Simulation summary

DFT-r2SCAN run on HfBeSr2S5 (Cmc21) finished: Hf quadrupolar coupling constant C_Q (absolute value) = 1558 MHz, position of the highest-frequency peak in the hafnium NQR spectrum = 332 MHz
DFT-r2SCAN run on AgTiHf2C (P4/mmm) finished: Ti quadrupolar coupling constant C_Q (absolute value) = 79.1 MHz, position of the highest-frequency peak in the titanium NQR spectrum = 16.9 MHz, EFG tensor eigenvalue V_zz for Ag = -1.84 ×10²¹ V/m², electric field gradient asymmetry η at the silver nucleus = 0.00, EFG tensor eigenvalue V_zz for C = -0.19 ×10²¹ V/m², electric field gradient asymmetry η at the carbon nucleus = 0.00
DFT-r2SCAN run on ZnCo2Zr8 (C2/m) finished: Zn quadrupolar coupling constant C_Q (absolute value) = 4.13 MHz, position of the highest-frequency peak in the zinc NQR spectrum = 1.22 MHz
DFT-r2SCAN run on NaGeH (P21/m) finished: Ge quadrupolar coupling constant C_Q (absolute value) = 42.5 MHz, position of the highest-frequency peak in the germanium NQR spectrum = 6.88 MHz, EFG tensor eigenvalue V_zz for H = 0.95 ×10²¹ V/m², electric field gradient asymmetry η at the hydrogen nucleus = 0.12, H quadrupolar coupling constant C_Q (absolute value) = 0.066 MHz, position of the highest-frequency peak in the hydrogen NQR spectrum = 0.051 MHz
r²SCAN+U run on CrLiP2O7 (P21) finished: Cr quadrupolar coupling constant C_Q (absolute value) = 4.61 MHz, position of the highest-frequency peak in the chromium NQR spectrum = 2.47 MHz
DFT-r2SCAN run on La2Ni3PdSi4 (P-4m2) finished: Pd quadrupolar coupling constant C_Q (absolute value) = 8.69 MHz, position of the highest-frequency peak in the palladium NQR spectrum = 2.61 MHz
DFT-r2SCAN run on HfZnCa2S5 (Cmc21) finished: Hf quadrupolar coupling constant C_Q (absolute value) = 745 MHz, position of the highest-frequency peak in the hafnium NQR spectrum = 154 MHz
DFT-r2SCAN run on GaZnAu2Mg (P3m1) finished: Zn quadrupolar coupling constant C_Q (absolute value) = 20.5 MHz, position of the highest-frequency peak in the zinc NQR spectrum = 6.16 MHz, EFG tensor eigenvalue V_zz for Ga = -8.13 ×10²¹ V/m², electric field gradient asymmetry η at the gallium nucleus = 0.00, Ga quadrupolar coupling constant C_Q (absolute value) = 33.6 MHz, position of the highest-frequency peak in the gallium NQR spectrum = 16.8 MHz